First-principles data

With r2SCAN meta-GGA, we obtain for Co8Mn4V3Ta (space group Pm-3m, no. 221) a density of electronic states g(E) within roughly 0.4 eV on either side of the Fermi level of 0.536 states/eV per atom, a spin polarization ratio near the Fermi energy of 72.16 %, a maximum site-projected spin moment of 3.507 μB and a TaMnCo2–VMnCo2 mixing energy (Fm-3m endmembers as reference) of 5.860 meV atom⁻¹. With r2SCAN meta-GGA, we obtain for a N-for-O substitution in VBaO2H (space group Pmmm, no. 47) (substituted fraction x = 1/12) a density of electronic states g(E) within roughly 0.4 eV on either side of the Fermi level of 0.253 states/eV per atom, a spin polarization ratio near the Fermi energy of 98.16 %, a cell spin magnetic moment of 11 μB and a maximum site-projected spin moment of 1.783 μB. With optB86b-vdW, we obtain for a Sn-for-Al substitution (next to 6 Al, 3 Hf and 3 Ti) in Al2Ti4HfC3 (space group R3m, no. 160) (substituted fraction x = 1/8) a density of electronic states g(E) within roughly 0.4 eV on either side of the Fermi level of 0.341 states/eV per atom. Calculations on a Pd-for-Pt substitution (site 2 of 4) in Pt7HfCa2P3 (space group F222, no. 22) (substituted fraction x = 1/14) with DFT (PBEsol) yield a density of electronic states g(E) within roughly 0.4 eV on either side of the Fermi level of 0.335 states/eV per atom. Calculations on Rh4ScLa2Ge3 (space group C222, no. 21) with HSE06 hybrid DFT yield a density of electronic states g(E) within roughly 0.4 eV on either side of the Fermi level of 0.439 states/eV per atom. Calculations on Pd2Nb3 (space group I4/mmm, no. 139) with HSEsol yield a density of electronic states g(E) within roughly 0.4 eV on either side of the Fermi level of 0.600 states/eV per atom. With r2SCAN+D3(BJ), we obtain for PdPt3Se8 (space group R-3m, no. 166) a density of electronic states g(E) within roughly 0.4 eV on either side of the Fermi level of 0.130 states/eV per atom. With HSE06+D3(BJ), we obtain for TiPtSTe3 (space group P3m1) a density of electronic states g(E) within roughly 0.4 eV on either side of the Fermi level of 0.322 states/eV per atom, a spin polarization ratio near the Fermi energy of 50.70 % and a maximum site-projected spin moment of 0.255 μB. Calculations on Al5Rh4Ta (space group P4/mmm, no. 123) with DFT (PBEsol) yield a density of electronic states g(E) within roughly 0.4 eV on either side of the Fermi level of 0.327 states/eV per atom. Calculations on a Sb-for-Sn substitution in Sn2Mg6Sr (space group P4/mmm, no. 123) (substituted fraction x = 1/8) with r2SCAN+SOC (remark: doubtful) yield a density of electronic states g(E) within roughly 0.4 eV on either side of the Fermi level of 0.338 states/eV per atom. With HSE06 hybrid DFT, we obtain for Pb substituting for Cu (6-fold site) in CaCu4P2 (space group R-3m) (1 in 16) a density of electronic states g(E) within roughly 0.4 eV on either side of the Fermi level of 0.120 states/eV per atom. Calculations on Sb substituting for Se (site 3 of 4) in Ti2WMoSe8 (space group Imm2) (1 in 16) with rev-vdW-DF2 yield a density of electronic states g(E) within roughly 0.4 eV on either side of the Fermi level of 0.368 states/eV per atom. With DFT (PBEsol), we obtain for C substituting for N (site 3 of 4) in Zr3Ti5N8 (space group R-3m) (12.5% C) a density of electronic states g(E) within roughly 0.4 eV on either side of the Fermi level of 0.358 states/eV per atom. Calculations on Pt9InSn2 (space group P4/mmm) with DFT (PBEsol) yield a density of electronic states g(E) within roughly 0.4 eV on either side of the Fermi level of 0.447 states/eV per atom. With r2SCAN meta-GGA, we obtain for a neutral Hf antisite on the Rh site in RhZrHf2 (space group P4/mmm, no. 123) (periodic cell with 32 atoms) a density of electronic states g(E) within roughly 0.4 eV on either side of the Fermi level of 1.004 states/eV per atom. Calculations on a Ga-for-Ta substitution in Ta2Si (space group I4/mcm, no. 140) (substituted fraction x = 1/16) with HISS yield a density of electronic states g(E) within roughly 0.4 eV on either side of the Fermi level of 0.377 states/eV per atom. With HSE06 hybrid DFT, we obtain for Rh3IrMg4 (space group R-3m, no. 166) a density of electronic states g(E) within roughly 0.4 eV on either side of the Fermi level of 0.371 states/eV per atom. Calculations on a Pb-for-Sb substitution in InHf6Sb (space group Pm-3, no. 200) (substituted fraction x = 1/4) with r2SCAN meta-GGA yield a density of electronic states g(E) within roughly 0.4 eV on either side of the Fermi level of 0.999 states/eV per atom. Calculations on a neutral missing Nb atom (14-fold site) in Nb5B2As (space group Fmmm, no. 69) (periodic cell with 32 atoms) with DFT (PBEsol) yield a density of electronic states g(E) within roughly 0.4 eV on either side of the Fermi level of 0.430 states/eV per atom. Calculations on SnNbS3Se (space group Ima2, no. 46) with HSE06 hybrid DFT yield a density of electronic states g(E) within roughly 0.4 eV on either side of the Fermi level of 0.289 states/eV per atom. Calculations on a neutral missing C atom in GaNb4C2P (space group P-6m2, no. 187) (periodic cell with 32 atoms) with r2SCAN+rVV10+SOC yield a density of electronic states g(E) within roughly 0.4 eV on either side of the Fermi level of 0.394 states/eV per atom. With r2SCAN+D3(BJ), we obtain for GaAl5N3As3 (space group P1) a density of electronic states g(E) within roughly 0.4 eV on either side of the Fermi level of 0.149 states/eV per atom. Calculations on a Cl-for-O substitution (site 2 of 6) in Ti4La3SrO12 (space group Pmm2, no. 25) (substituted fraction x = 1/24) with HSE12 yield a density of electronic states g(E) within roughly 0.4 eV on either side of the Fermi level of 0.207 states/eV per atom. Calculations on InIr7 (space group Fm-3m, no. 225) with vdW-DF3-opt2 yield a density of electronic states g(E) within roughly 0.4 eV on either side of the Fermi level of 0.830 states/eV per atom. With r2SCAN meta-GGA, we obtain for Si substituting for Al (site 5 of 5) in TiNiAl5 (space group R3m) (1 in 20) a density of electronic states g(E) within roughly 0.4 eV on either side of the Fermi level of 0.469 states/eV per atom. Calculations on a Zn-for-Cu substitution in CuPSe (space group Pnma, no. 62) (substituted fraction x = 1/8) with DFT (PBEsol) yield a density of electronic states g(E) within roughly 0.4 eV on either side of the Fermi level of 0.211 states/eV per atom. With DFT (PBEsol), we obtain for a neutral missing Ge atom in AuGeAs2 (space group I-42d, no. 122) (periodic cell with 32 atoms) a density of electronic states g(E) within roughly 0.4 eV on either side of the Fermi level of 0.478 states/eV per atom. With vdW-DF2, we obtain for Nb5Ta6 (space group C2/m, no. 12) a density of electronic states g(E) within roughly 0.4 eV on either side of the Fermi level of 1.378 states/eV per atom. With r2SCAN+rVV10, we obtain for Sn3Pd4Sr2As (space group P-4m2, no. 115) a density of electronic states g(E) within roughly 0.4 eV on either side of the Fermi level of 0.451 states/eV per atom. Calculations on a Mo-for-vanadium substitution (6-fold site) in V2Nb (space group P63/mmc, no. 194) (4.17% Mo doping) with MVS yield a density of electronic states g(E) within roughly 0.4 eV on either side of the Fermi level of 0.909 states/eV per atom. Calculations on a neutral missing Rh atom (site 1 of 2) in GaRh6Hf (space group P4/mmm, no. 123) (periodic cell with 32 atoms) with HSE06 hybrid DFT yield a density of electronic states g(E) within roughly 0.4 eV on either side of the Fermi level of 0.538 states/eV per atom. Calculations on a neutral Ta antisite on the vanadium site in Mn3V2Ta (space group P4/mmm, no. 123) (periodic cell with 24 atoms) with DFT (PBEsol) yield a density of electronic states g(E) within roughly 0.4 eV on either side of the Fermi level of 0.491 states/eV per atom.